Simulation summary

crystal & space group & method & result & measured \\
\hline
Cr4GaPtS8 & F-43m & DFT (r2SCAN) & ρ_calc 4.861 g/cm3; avg. NN distance rNN 2.335 Å; unit-cell parameter a 9.988 Å; Pt-site bond length averaged over the 4 nearest neighbours 2.336 Å & - \\
NS2 & Im-3 & r2SCAN+D3(BJ) & ρ_calc 2.092 g/cm3; avg. NN distance rNN 1.547 Å; unit-cell parameter a 9.062 Å; average distance from the S site to the atoms in its nearest-neighbour shell 1.547 Å & NS2 (phase not stated): density = 2.21 g/cm³ \\
B2CoFe & Imm2 & DFT (PBEsol) & ρ_calc 6.859 g/cm3; avg. NN distance rNN 1.849 Å; unit-cell parameter a 2.737 Å; unit-cell parameter b 4.621 Å; unit-cell edge length c 5.221 Å; Co-site bond length averaged over the 6 nearest neighbours 2.029 Å & - \\
Hf2CSb & R-3m & DFT (r2SCAN) & ρ_calc 11.58 g/cm3; avg. NN distance rNN 2.481 Å; unit-cell parameter a 3.436 Å; unit-cell edge length c 20.65 Å; Hf-site bond length averaged over the 3 nearest neighbours 2.302 Å & - \\
indium monoselenide (InSe) & C2/m & r2SCAN+D3(BJ) & ρ_calc 5.480 g/cm3; avg. NN distance rNN 2.651 Å; unit-cell parameter a 17.37 Å; unit-cell parameter b 4.014 Å; unit-cell edge length c 10.27 Å; conventional unit-cell parameter β 100.1 degrees & InSe (phase not stated): density = 5560 kg/m³ \\
Na2TiTeO6 & Fm-3m & DFT (r2SCAN) & ρ_calc 4.667 g/cm3; avg. NN distance rNN 2.064 Å; unit-cell parameter a 7.673 Å; Na-site bond length averaged over the 12 nearest neighbours 2.713 Å & - \\
Si3Sn & I4/mmm & DFT (r2SCAN) & ρ_calc 4.690 g/cm3; avg. NN distance rNN 2.862 Å; unit-cell parameter a 4.548 Å; unit-cell edge length c 6.947 Å; Si-site bond length averaged over the 12 nearest neighbours 2.980 Å & - \\
GaPdSc & P-6m2 & DFT (r2SCAN) & ρ_calc 7.047 g/cm3; avg. NN distance rNN 2.671 Å; unit-cell parameter a 4.365 Å; unit-cell edge length c 3.158 Å; Pd-site bond length averaged over the 3 nearest neighbours 2.520 Å & - \\
CdNa2Se4Sn & I-4 & DFT (r2SCAN) & ρ_calc 4.028 g/cm3; avg. NN distance rNN 2.641 Å; unit-cell parameter a 6.751 Å; unit-cell edge length c 10.73 Å; avg. distance from Se to its 4 NNs 2.746 Å & - \\
Cu2GeHgS3Te & Cm & DFT (r2SCAN) & ρ_calc 5.910 g/cm3; avg. NN distance rNN 2.353 Å; unit-cell parameter a 8.055 Å; unit-cell parameter b 8.013 Å; unit-cell edge length c 6.686 Å; conventional unit-cell parameter β 125.6 degrees & - \\
C5Si4Ta & Cm & DFT (PBEsol) & ρ_calc 5.363 g/cm3; avg. NN distance rNN 1.770 Å; unit-cell parameter a 9.651 Å; unit-cell parameter b 2.915 Å; unit-cell edge length c 8.296 Å; conventional unit-cell parameter β 110.3 degrees & - \\
magnesium niobate (MgNb2O6) & C2/m & hybrid DFT (HSE06) & ρ_calc 4.571 g/cm3; avg. NN distance rNN 1.863 Å; unit-cell parameter a 9.824 Å; unit-cell parameter b 3.746 Å; unit-cell edge length c 6.677 Å; conventional unit-cell parameter β 115.1 degrees & MgNb2O6 (magnocolumbite, Pbcn): density = 4.99 g/cm³ \\